DFT results

At the DFT (PBE) level, Hf2VN3 in I4/mmm shows a magnetic moment of 0.23 Bohr magnetons per atom.
According to WC, La2RuVO6 in P4/mmm (under 2.5 GPa) (remark: doubtful) has a magnetic moment of 0.11 Bohr magnetons per atom.
According to r2SCAN meta-GGA, Ba2TiRuO6 in P4/mmm (remark: doubtful) has a magnetic moment of 0.20 Bohr magnetons per atom.
According to PBE+U, GdNiCu8Ge2 in I41/amd has a magnetic moment of 0.61 Bohr magnetons per atom.
At the DFT (PBEsol) level, Co5Pd3 in C2/m (-3% uniaxial strain along [010]) shows a magnetic moment of 1.22 Bohr magnetons per atom.
At the DFT (PBEsol) level, VNbO4 in Cmmm (-4.5% uniaxial strain along [100]) shows a magnetic moment of 0.32 Bohr magnetons per atom.
According to DFT (PBE), rutile FeF2 in P42/mnm (+3.38% shear strain between [110] and [001]) has a magnetic moment of 0.00 Bohr magnetons per atom. As measured, FeF2 (amorphous) has a saturation moment per atom of 1.3 μB (film, approximate; saturated at high field, below 21 K, magnetization).
According to DFT-LDA, NiCl2 in R-3m (in the NiBr2 lattice) has a magnetic moment of 0.67 Bohr magnetons per atom.
At the DFT-LDA level, BaSr2Co3O6 in C2 shows a magnetic moment of 0.74 Bohr magnetons per atom.
According to rSCAN, CaMn2As2 in P-3m1 (biaxially strained by +2% in the (0001) plane) has a magnetic moment of 0.00 Bohr magnetons per atom.
At the DFT (PBE) level, L12 MnNi3 shows a magnetic moment of 1.15 Bohr magnetons per atom. In experiments on it, the saturation moment per atom is 1.1 μB (Cu3Au type, 0 K, ordered).
According to DFT (PBE), PdCrO2 in C2/m (-0.75% biaxial strain in the (010) plane) has a magnetic moment of 0.00 Bohr magnetons per atom.
At the DFT (PBEsol) level, RuWO5 in I4mm shows a magnetic moment of 0.13 Bohr magnetons per atom.
At the DFT (PBEsol) level, Fe5CoNi2B8 in Pm (uniaxially strained by +2% along [100], zero transverse strain) shows a magnetic moment of 0.24 Bohr magnetons per atom.
At the DFT-LDA level, Co3Ni2Cu3Al8 in Pmm2 (under 5 GPa) (remark: doubtful: the smearing may have much effect on the result) shows a magnetic moment of 0.00 Bohr magnetons per atom.
At the WC level, MnFe2Ni9 in P-3m1 (biaxially strained by -1.5% in the (0001) plane) shows a magnetic moment of 1.17 Bohr magnetons per atom.